First-principles data

With DFT-r2SCAN, we obtain for tetragonal NbRh₂Pd (P4/mmm, no. 123) an electrons per atom (filled shells, Nb 4d) of 4.0, a band centre from the Fermi level (filled shells, Nb 4d) of -3.32 eV, an electrons per atom (filled shells, Rh 4d) of 8.2, a band centre from the Fermi level (filled shells, Rh 4d) of -2.87 eV, an electrons per atom (filled shells, Pd 4d) of 9.1 and a band centre from the Fermi level (filled shells, Pd 4d) of -3.80 eV.
Calculations on triclinic C₁₁H₁₅LaO₁₀ (P-1, no. 2) with r2SCAN+rVV10 yield an electrons per atom (filled shells, La 5d) of 1.1, a band centre from the valence band top (filled shells, La 5d) of -4.54 eV, an electrons per atom (filled shells, La 4f) of 0.2, a band centre from the valence band top (filled shells, La 4f) of -3.28 eV, an electrons per atom (filled shells, H 1s) of 0.5 and a band centre from the valence band top (filled shells, H 1s) of -6.03 eV.
With r2SCAN+rVV10, we obtain for monoclinic C₉H₁₆N₂O₄S (P2₁, no. 4) an electrons per atom (filled shells, C 2p) of 2.8, a band centre from the valence band top (filled shells, C 2p) of -4.81 eV, an electrons per atom (filled shells, H 1s) of 0.7, a band centre from the valence band top (filled shells, H 1s) of -5.29 eV, an electrons per atom (filled shells, O 2p) of 4.7 and a band centre from the valence band top (filled shells, O 2p) of -2.77 eV.
Calculations on triclinic AgCrTiS₄ (P1, no. 1) with DFT-r2SCAN yield an electrons per atom (filled shells, Ag 4d) of 9.8, a band centre from the valence band top (filled shells, Ag 4d) of -3.35 eV, an electrons per atom (filled shells, Cr 3d) of 4.7, a band centre from the valence band top (filled shells, Cr 3d) of -2.23 eV, an electrons per atom (filled shells, Ti 3d) of 2.6 and a band centre from the valence band top (filled shells, Ti 3d) of -3.10 eV.
Calculations on monoclinic In₂GaF₈ (C2/m, no. 12) with DFT-r2SCAN yield an electrons per atom (filled shells, Ga 4p) of 0.6, a band centre from the Fermi level (filled shells, Ga 4p) of -8.49 eV, an electrons per atom (filled shells, F 2p) of 5.5 and a band centre from the Fermi level (filled shells, F 2p) of -7.13 eV.
Calculations on monoclinic Ba₃Ag₄Ga₂ (C2/m, no. 12) with DFT-r2SCAN yield an electrons per atom (filled shells, Ba 5p) of 6.0, a band centre from the Fermi level (filled shells, Ba 5p) of -13.97 eV, an electrons per atom (filled shells, Ag 4d) of 9.9, a band centre from the Fermi level (filled shells, Ag 4d) of -4.92 eV, an electrons per atom (filled shells, Ga 4s) of 1.6 and a band centre from the Fermi level (filled shells, Ga 4s) of -5.95 eV.
With DFT-r2SCAN, we obtain for In2Ga6Sn (P-3m1) an electrons per atom (filled shells, In 5s) of 1.4, a band centre from the Fermi level (filled shells, In 5s) of -3.80 eV, an electrons per atom (filled shells, In 5p) of 1.3, a band centre from the Fermi level (filled shells, In 5p) of -4.03 eV, an electrons per atom (filled shells, Ga 4s) of 1.2 and a band centre from the Fermi level (filled shells, Ga 4s) of -5.66 eV.
Calculations on trigonal CsFeOsO₆ (P312, no. 149) with r2SCAN+U yield an electrons per atom (filled shells, O 2p) of 4.8 and a band centre from the valence band top (filled shells, O 2p) of -2.83 eV.
With r2SCAN+rVV10, we obtain for monoclinic PbCd₂Br₆ (C2/m, no. 12) an electrons per atom (filled shells, Pb 6s) of 2.0, a band centre from the valence band top (filled shells, Pb 6s) of -6.42 eV, an electrons per atom (filled shells, Pb 6p) of 1.4, an electrons per atom (filled shells, Cd 4d) of 10, a band centre from the valence band top (filled shells, Cd 4d) of -7.56 eV and an electrons per atom (filled shells, Br 4p) of 5.5.
With DFT-r2SCAN, we obtain for monoclinic Ti₃CrB₄ (Pm, no. 6) an electrons per atom (filled shells, Ti 3d) of 2.8, a band centre from the Fermi level (filled shells, Ti 3d) of -2.04 eV, an electrons per atom (filled shells, Cr 3d) of 5.1, a band centre from the Fermi level (filled shells, Cr 3d) of -2.00 eV, an electrons per atom (filled shells, B 2p) of 2.6 and a band centre from the Fermi level (filled shells, B 2p) of -3.80 eV.
Calculations on orthorhombic Ca₂BiIrO₈ (Cmmm, no. 65) with DFT-r2SCAN yield an electrons per atom (filled shells, Bi 6s) of 1.2, a band centre from the valence band top (filled shells, Bi 6s) of -8.73 eV, an electrons per atom (filled shells, Bi 6p) of 1.1, a band centre from the valence band top (filled shells, Bi 6p) of -3.65 eV, an electrons per atom (filled shells, Ir 5d) of 5.8 and a band centre from the valence band top (filled shells, Ir 5d) of -5.57 eV.
With DFT-r2SCAN, we obtain for monoclinic Sc₂Rh₂Ga₃Ge (Cm, no. 8) an electrons per atom (filled shells, Ga 4p) of 2.3, a band centre from the Fermi level (filled shells, Ga 4p) of -3.25 eV, an electrons per atom (filled shells, Ge 4s) of 1.3, a band centre from the Fermi level (filled shells, Ge 4s) of -9.25 eV, an electrons per atom (filled shells, Ge 4p) of 2.9 and a band centre from the Fermi level (filled shells, Ge 4p) of -3.61 eV.
With r2SCAN+rVV10, we obtain for monoclinic Sr₃RhBi₃ (C2/m, no. 12) an electrons per atom (filled shells, Rh 4d) of 8.6, a band centre from the Fermi level (filled shells, Rh 4d) of -1.96 eV, an electrons per atom (filled shells, Bi 6s) of 1.8, a band centre from the Fermi level (filled shells, Bi 6s) of -10.69 eV, an electrons per atom (filled shells, Bi 6p) of 4.2 and a band centre from the Fermi level (filled shells, Bi 6p) of -2.15 eV.
Calculations on rhombohedral SrAg₃Se₃ (R-3, no. 148) with r2SCAN+rVV10 yield an electrons per atom (filled shells, Ag 4d) of 9.8, a band centre from the Fermi level (filled shells, Ag 4d) of -3.56 eV, an electrons per atom (filled shells, Se 4p) of 5.0 and a band centre from the Fermi level (filled shells, Se 4p) of -2.32 eV.
Calculations on tetragonal Y₅ZrAg₄ (P4/mmm, no. 123) with DFT-r2SCAN yield an electrons per atom (filled shells, Y 4d) of 2.1, a band centre from the Fermi level (filled shells, Y 4d) of -1.67 eV, an electrons per atom (filled shells, Zr 4d) of 3.1, a band centre from the Fermi level (filled shells, Zr 4d) of -0.90 eV, an electrons per atom (filled shells, Ag 4d) of 9.7 and a band centre from the Fermi level (filled shells, Ag 4d) of -5.26 eV.
With DFT-r2SCAN, we obtain for orthorhombic Y₆InAl₂ (Immm, no. 71) an electrons per atom (filled shells, Y 4d) of 1.9, a band centre from the Fermi level (filled shells, Y 4d) of -1.24 eV, an electrons per atom (filled shells, In 5s) of 1.2, a band centre from the Fermi level (filled shells, In 5s) of -5.65 eV, an electrons per atom (filled shells, In 5p) of 2.6 and a band centre from the Fermi level (filled shells, In 5p) of -1.69 eV.